Simulation summary

Q: What does HSE06+BSE give for cubic KBH4 [F-43m]?
A: The binding energy of the first direct exciton is 1.540 eV, the spectral position of the lowest-energy bright exciton is 6.311 eV and the BSE refractive index at 589 nm is 1.684.
Experiment gives KBH4 (F-43m) a refractive index of 1.494 (cubic, at 589 nm).

Task: estimate the HISS result for Pt4Ag3 [I4/mmm, no. 139].
Answer: theoretical band gap 0.0 eV